{"compound": "Ir1 La1 Mg1 Si2", "space_group": "I-4m2, #119", "method": "DFT-PBEsol", "remark": "without LO-TO splitting", "highest zone-center phonon frequency [cm-1]": 390}
{"compound": "Co2 Cr1 Fe1", "space_group": "I-4m2, #119", "method": "DFT-PBEsol", "remark": "doubtful", "volume [Å³/atom]": 10.5}
{"compound": "Fe1 Pt4(110) surface", "space_group": "I4/m, #87", "system": "thickness t = 8.7 Å", "method": "HISS", "remark": "doubtful: the cells may be in different spin or electronic states, so their differences needn't come from the stated change", "net magnetic moment [μB/atom]": 1.06}
{"compound": "β-Nb2C(11-20) surface", "space_group": "P-31m, #162", "system": "thickness t = 10.8 Å", "method": "DFT-PBEsol", "density of states within about 0.2 eV of the Fermi level [states/eV per atom]": 0.707}